Simulation summary

crystal  theory  remark  phonon thermal conductivity at 300 K [W/m-K]
a-Co69Mo7P24  r2SCAN  a learned potential made the glass; this method failed its lab check  0.80
a-Co12Ni82P6  r2SCAN  a learned potential made the glass; some cells are partly ordered; this method failed its lab check  1
a-Fe16.6Ni16.6Zr66.7  r2SCAN  a learned potential made the glass; this method failed its lab check  0.62
amorphous Co86B14  r2SCAN  a learned potential made the glass; this method failed its lab check  0.99